Relaxed structures from a DFT study of the gas-phase addition MoOCl4 + HF → Mo(OH)Cl4F

They can include metastable forms and fragments. Learned potentials proposed many of the starting structures.

A free molecule (4 Cl, 1 F, 1 H, 1 Mo and 1 O atoms, singlet), relaxed in ωB97X-D3(BJ):
8
pbc="F F F"
Mo -0.221 0.054 -0.211
Cl -1.345 -1.88 0.199
Cl 0.606 2.079 -0.828
Cl -2.121 1.142 0.374
Cl 1.743 -1.055 -0.756
F -0.581 -0.228 -1.982
O 0.537 0.107 1.434
H 1.383 -0.221 1.77
